α-cristobalite SiO2(101) with 4.9 single silanols per nm², C atom (in a molecule with no bond to the surface; bonded to 3 H and C; C-C 1.52 Å) of intact adsorbed Zr(NEtMe)4, coverage 0.61 per nm²
functional: PBEsol ΔSCF on r²SCAN+rVV10 geometries
remark: not checked against measurements; at best metastable, as a reacted form is lower
C 1s CLS referenced to C bonded to 3 H and C in the free Zr(NEtMe)4 molecule: 0.34 eV

vitreous MgAl2O4, reaction Mg-O + HF → Mg-F + H-O of one molecule with one Mg-O bond, one 2.01 Å bond, chosen for its low-lying saddle point, between the attacked Mg (bonded to 5 O) and the leaving O (bonded to 2 Al and 1 Mg, at 98° and 151° to the bond)
functional: r²SCAN+rVV10
remark: not checked against measurements; a learned potential made the glass; other bonds change too; the search is unsure in glasses with a metal
reactant complex energy with respect to the isolated molecule and the empty glass: -0.62 eV

hafnon (hafnium silicate), Si_{Hf}–B_{Si}, charge 0, spin 1/2, about C1 symmetry, nucleus: O with 1 Si at 1.68 Å and 1 Hf at 2.49 Å, with the most spin
functional: DD-PBE0 on HSE06 geometries
remark: a lower, rearranged state exists; the sign means little, as η is near 1
eQV_zz/h at the ¹⁷O nucleus: 11.4 MHz

amorphous mixed oxide of indium, gallium and zinc in the atomic proportions 3:2:1, In atom (bonded to 6 O; 2.50 Å from the defect) at interstitial H (charge +1; as a hydroxyl; nearest metals In at 2.5 Å, In at 2.5 Å, In at 2.6 Å, In at 3.1 Å and Ga at 3.3 Å)
functional: r2SCAN meta-GGA
remark: not checked against measurements; a learned potential made the glass; without the cell's charged background, about 0.2 eV higher per unit of positive charge; with the core hole its sign may differ
initial-state ΔBE(In 1s) vs. the In mean in the defect-free film: -0.28 eV
ΔEB(In 1s, initial state) with respect to the same site in the defect-free cell: 0.12 eV